DFT results

Measurements on YFe3 (R-3m) find a = 5.133, c = 24.6 Å (PuNi3 type). Within GGA-PBE, YFe3 [R-3m] is found to have a unit-cell parameter a of 5.090 Å, a unit-cell edge length c of 24.26 Å, a mass per unit volume of 7.042 g/cm³, a mean nearest-neighbor separation of 2.577 Å, a shortest bond length from Fe to its first coordination sphere of 2.446 Å and a maximum first-shell bond length around iron of 2.552 Å.

Within GGA-PBE, BaAlSiH [P3m1] (+1% biaxial strain in (0001), no Poisson relaxation) is found to have a lowest optical phonon frequency at Γ (imaginary shown as negative) of 133.7 1/cm.